{"formula": "Au3TaSeTe3", "sg": "R3m", "xc": "PBEsol", "hole effective mass mh* harmonically averaged over directions [m_e]": 0.273, "Hill-averaged shear modulus GH [GPa]": 17.64, "Young's modulus (Voigt–Reuss–Hill average) [GPa]": 44.73, "single-crystal elastic constant C11 [GPa]": 54.38, "single-crystal elastic constant C12 [GPa]": 20.96}
{"formula": "As2SSe2", "sg": "R-3m", "xc": "rVV10", "remark": "doubtful: the gap is so narrow that the bands may be inverted", "hole effective mass mh* harmonically averaged over directions [m_e]": 0.200}
{"formula": "HgCuAgSiS4", "sg": "I-4", "xc": "HSE06", "remark": "doubtful", "hole effective mass mh* harmonically averaged over directions [m_e]": 0.502}
{"formula": "Ge2AsPSe2", "sg": "P-1", "xc": "r²SCAN", "hole effective mass mh* harmonically averaged over directions [m_e]": 0.530}
{"formula": "In4HgP4Se", "sg": "R3m", "xc": "PBEsol", "remark": "doubtful: the gap is so narrow that the bands may be inverted", "hole effective mass mh* harmonically averaged over directions [m_e]": 0.074}
{"formula": "CaCu2SiO4", "sg": "I-42m", "xc": "r²SCAN", "remark": "doubtful", "hole effective mass mh* harmonically averaged over directions [m_e]": 2.881}
{"formula": "MgSrS2O8", "sg": "P-3m1", "xc": "r²SCAN", "remark": "doubtful", "hole effective mass mh* harmonically averaged over directions [m_e]": 2.388}
{"formula": "Ga2Cd2O5", "sg": "R3m", "xc": "SCAN+rVV10", "remark": "doubtful: the gap is so narrow that the bands may be inverted", "hole effective mass mh* harmonically averaged over directions [m_e]": 0.988}
{"formula": "BeRbBr2Cl", "sg": "Cmc21", "xc": "r2SCAN-L", "remark": "doubtful", "hole effective mass mh* harmonically averaged over directions [m_e]": 1.757}
{"formula": "scandium niobate", "sg": "F-43m", "xc": "vdW-DF3-opt1", "remark": "doubtful", "hole effective mass mh* harmonically averaged over directions [m_e]": 1.816}
{"formula": "BeLiP", "sg": "P4/nmm", "case": "-0.75% [001] uniaxial strain", "xc": "LDA", "hole effective mass mh* harmonically averaged over directions [m_e]": 0.354}
{"formula": "PbSi6C7", "sg": "R3m", "xc": "TASK", "hole effective mass mh* harmonically averaged over directions [m_e]": 0.620}